Relaxed structures from a DFT study of CO2 adsorbed on fluorinated bixbyite Y2O3(111), with 3.1 bridging F per nm²

They can include metastable forms and reference structures, such as a clean host or a free molecule. Learned potentials proposed many of the starting structures, and made any amorphous part.

A slab (CF12O68Y48), relaxed in r2SCAN+rVV10 with the first 43 atoms held:
129
Lattice="14.9658 0 0 -7.4829 12.9608 0 0 0 26" pbc="T T F"
F 4.047 0.017 5.001
F 12.923 3.493 5
F 5.474 9.456 5.006
F 0.049 6.609 5.212
F -1.782 9.61 5.212
F 1.732 9.696 5.212
O 3.622 6.319 5.573
O -3.82 6.661 5.574
O 0.197 12.935 5.573
O 10.936 0.109 5.799
O 9.258 3.16 5.781
O 2.113 3.43 5.799
O 5.593 3.358 5.781
O 7.597 6.435 5.781
O 9.4 9.412 5.8
Y -1.974 5.538 6.064
Y 3.67 8.479 6.064
Y -1.698 11.896 6.064
Y 3.773 2.04 6.223
Y 7.346 2.067 6.154
Y 11.31 2.242 6.223
Y 9.499 5.325 6.154
Y 5.602 5.561 6.154
Y 7.366 8.671 6.223
Y 0 8.637 6.348
Y 1.764 5.469 6.401
Y -3.626 8.694 6.401
Y 1.86 11.75 6.401
Y 0.272 2.369 6.498
Y -5.563 11.536 6.499
Y 5.291 12.004 6.497
O 1.866 0.789 6.745
O 13.347 1.215 6.743
O 7.237 10.947 6.746
O 5.519 0.789 7.097
O 11.52 4.381 7.097
O -0.263 4.499 7.071
O 5.409 7.783 7.095
O 3.713 10.479 7.072
O -3.451 10.934 7.072
O -1.658 7.551 7.281
O 1.77 7.746 7.28
O -0.112 10.617 7.281
O 7.588 2.309 8.322
O 5.699 5.225 8.308
O 9.158 5.389 8.307
O 11.027 1.937 8.468
O 3.655 2.434 8.467
O 7.764 8.576 8.458
O 2.037 5.156 8.615
O -4.043 8.609 8.615
O 1.997 12.149 8.62
O 0.248 2.145 8.71
O -5.751 11.67 8.713
O 5.506 12.099 8.709
Y 2.117 0.935 9.09
Y 13.096 1.357 9.089
Y 7.237 10.653 9.09
Y 5.64 1.341 9.211
Y 10.985 4.197 9.18
Y 5.828 7.405 9.188
Y 0 4.329 9.283
Y -3.741 10.793 9.292
Y 3.739 10.793 9.284
Y 7.472 4.309 9.376
Y 9.136 1.201 9.502
Y 3.963 4.434 9.469
Y 1.863 7.302 9.508
Y 9.332 7.297 9.464
Y -2.112 7.685 9.509
Y 0.223 10.931 9.504
O -0.233 6.487 9.882
O 1.978 9.53 9.879
O -1.759 9.905 9.884
O 4.027 0.015 9.985
O 12.933 3.474 9.977
O 5.491 9.453 9.984
O 7.22 0.041 10.198
O 11.306 6.199 10.171
O 3.917 6.707 10.163
O 5.769 3.241 10.419
O 9.291 3.38 10.408
O 7.391 6.33 10.382
O 13.188 0.864 11.323
O 1.621 1.098 11.307
O 7.616 10.975 11.322
O 0.255 4.126 11.488
O -4.056 10.663 11.499
O 3.817 11.149 11.471
O 9.539 0.834 11.632
O 3.391 4.309 11.576
O 9.46 7.839 11.564
O 1.614 7.492 11.828
O -1.845 7.802 11.83
O 0.183 10.593 11.839
Y -0.214 6.247 12.126
Y 2.202 9.675 12.129
Y -1.998 10.004 12.126
Y -1.735 3.159 12.173
Y 5.638 9.856 12.186
Y -3.861 12.911 12.191
Y 7.487 12.949 12.249
Y 3.599 6.479 12.392
Y -3.737 6.595 12.394
Y 1.901 3.085 12.544
Y 9.477 3.076 12.531
Y 7.63 6.582 12.533
Y 9.184 9.723 12.545
Y 0.166 12.729 12.47
Y 11.34 0.119 12.554
Y 5.287 3.463 12.58
O 7.29 2.266 12.724
O -2.086 5.19 12.799
O 5.644 5.612 12.842
O 4.012 8.591 12.814
O -1.934 12.151 12.79
O 9.402 5.256 12.889
O 3.73 1.98 13.015
O 11.402 2.303 13.044
O 7.295 8.683 13.054
F -0.062 2.026 13.393
F 5.761 11.887 13.402
F -5.693 11.992 13.388
F 1.783 5.245 13.52
F -3.88 8.743 13.527
F 2.118 11.725 13.467
C 7.121 2.022 14.082
O 7.796 1.045 14.507
O 6.323 2.776 14.668

A slab (CF12O68Y48), relaxed in r2SCAN+rVV10 with the first 43 atoms held:
129
Lattice="14.9658 0 0 -7.4829 12.9608 0 0 0 26" pbc="T T F"
F 4.047 0.017 5.001
F 12.923 3.493 5
F 5.474 9.456 5.006
F 0.049 6.609 5.212
F -1.782 9.61 5.212
F 1.732 9.696 5.212
O 3.622 6.319 5.573
O -3.82 6.661 5.574
O 0.197 12.935 5.573
O 10.936 0.109 5.799
O 9.258 3.16 5.781
O 2.113 3.43 5.799
O 5.593 3.358 5.781
O 7.597 6.435 5.781
O 9.4 9.412 5.8
Y -1.974 5.538 6.064
Y 3.67 8.479 6.064
Y -1.698 11.896 6.064
Y 3.773 2.04 6.223
Y 7.346 2.067 6.154
Y 11.31 2.242 6.223
Y 9.499 5.325 6.154
Y 5.602 5.561 6.154
Y 7.366 8.671 6.223
Y 0 8.637 6.348
Y 1.764 5.469 6.401
Y -3.626 8.694 6.401
Y 1.86 11.75 6.401
Y 0.272 2.369 6.498
Y -5.563 11.536 6.499
Y 5.291 12.004 6.497
O 1.866 0.789 6.745
O 13.347 1.215 6.743
O 7.237 10.947 6.746
O 5.519 0.789 7.097
O 11.52 4.381 7.097
O -0.263 4.499 7.071
O 5.409 7.783 7.095
O 3.713 10.479 7.072
O -3.451 10.934 7.072
O -1.658 7.551 7.281
O 1.77 7.746 7.28
O -0.112 10.617 7.281
O 7.577 2.325 8.295
O 5.695 5.233 8.303
O 9.166 5.409 8.3
O 11.037 1.948 8.455
O 3.648 2.426 8.458
O 7.758 8.585 8.461
O 2.048 5.159 8.622
O -4.033 8.613 8.618
O 1.999 12.151 8.614
O 0.25 2.144 8.715
O -5.755 11.665 8.716
O 5.492 12.096 8.719
Y 2.116 0.932 9.088
Y 13.095 1.365 9.093
Y 7.233 10.659 9.072
Y 5.629 1.334 9.183
Y 10.989 4.21 9.185
Y 5.823 7.4 9.192
Y 0.007 4.334 9.296
Y -3.739 10.785 9.294
Y 3.71 10.797 9.305
Y 9.143 1.23 9.445
Y 7.481 4.318 9.351
Y 3.972 4.423 9.462
Y 1.902 7.304 9.548
Y 9.338 7.306 9.462
Y -2.09 7.687 9.522
Y 0.223 10.944 9.498
O -0.203 6.496 9.912
O 1.955 9.53 9.882
O -1.754 9.912 9.889
O 4.023 0.008 9.986
O 12.932 3.479 9.982
O 5.478 9.461 10.001
O 7.205 0.067 10.159
O 11.321 6.212 10.175
O 3.953 6.673 10.215
O 5.786 3.215 10.373
O 9.274 3.404 10.371
O 7.392 6.336 10.37
O 13.181 0.867 11.323
O 1.636 1.079 11.316
O 7.588 10.982 11.326
O 9.564 0.859 11.525
O 0.261 4.1 11.491
O -4.053 10.646 11.509
O 3.428 4.209 11.561
O 9.46 7.841 11.56
O 3.762 11.094 11.553
O 0.18 10.669 11.819
O 1.693 7.476 11.875
O -1.82 7.818 11.851
Y 5.704 9.934 12.144
Y -1.968 10.024 12.127
Y -1.763 3.166 12.187
Y -0.179 6.239 12.155
Y 2.079 9.73 12.199
Y -3.876 12.885 12.193
Y 14.958 0.01 12.256
Y -3.731 6.593 12.402
Y 0.091 12.932 12.391
Y 1.925 3.035 12.544
Y 9.367 3.07 12.521
Y 5.466 3.263 12.526
Y 3.621 6.226 12.469
Y 7.628 6.556 12.52
Y 11.29 0.157 12.554
Y 9.194 9.702 12.558
O -2.066 5.203 12.804
O 5.727 5.421 12.833
O -1.945 12.166 12.798
O 7.371 2.183 12.885
O 9.399 5.278 12.878
O 4.123 8.523 12.948
O 7.267 8.682 13.021
O 3.786 1.938 13.056
O 11.356 2.31 13.052
F -0.069 2.015 13.398
F 5.765 11.9 13.39
F -5.711 11.978 13.389
F 1.762 5.12 13.486
F 1.955 12.103 13.519
F -3.924 8.714 13.557
C 3.404 8.327 14.111
O 2.619 9.266 14.415
O 3.507 7.195 14.623
